At the PBEsol level, BaCaF2Cl2 (R-3m) shows an electron effective mass of 1.00 m_e.
According to GLLB-SC, a 2D form of Ge$_{2}$SeTe (-1% in-plane uniaxial strain perpendicular to the shortest lattice vector) (remark: doubtful) has an electron effective mass of 0.55 m_e.
At the revTPSS level, LiBiO3 (R-3c) (at 5 GPa) shows an electron effective mass of 0.50 m_e.
At the PBE level, W2MoS5Se (Cm) (+2% uniaxial strain along [010], other dimensions held) (remark: doubtful) shows an electron effective mass of 0.64 m_e.
According to PBE, In4P3As (Amm2) has an electron effective mass of 0.03 m_e.
At the PBE level, BiHf$_{2}$KO$_{6}$ (Pmm2) (remark: doubtful) shows an electron effective mass of 1.29 m_e.
At the PBEsol level, CdMgO$_{8}$Si$_{2}$Zn$_{2}$ (C2) ((010) plane strained biaxially by -1%) shows an electron effective mass of 0.34 m_e.
At the PBEsol level, lanthanum orthoniobate (P$\bar{4}$m2) (lattice parameters set to YNbO$_{4}$ values) shows an electron effective mass of 0.75 m_e.
At the r2SCAN level, a 2D form of HgPbSe$_{2}$ (biaxially strained in plane by +0.75%) shows an electron effective mass of 0.06 m_e.
At the optB88-vdW level, caesium auride (Pm$\bar{3}$m) (-1.5% uniaxial deformation along [111]) shows an electron effective mass of 0.22 m_e.
According to LDA, AlB$_{2}$Ga$_{2}$N$_{5}$ (Imm2) has an electron effective mass of 0.46 m_e.
According to r2SCAN+rVV10, GeSSeSn (Pm) ((001) plane strained biaxially by -1.5%) (remark: doubtful) has an electron effective mass of 0.26 m_e.
According to MS2, cubic CsSnCl3 (Pm-3m) has an electron effective mass of 0.18 m_e.
According to PW91, ordered Ba0.5Ca0.5TiO3 (P4/mmm) has an electron effective mass of 0.55 m_e.
According to PBEsol, ScAl4GaN6 (P3m1) has an electron effective mass of 0.98 m_e.
At the rev-vdW-DF2 level, S$_{2}$SnZn (P$\bar{6}$m2) shows an electron effective mass of 0.72 m_e.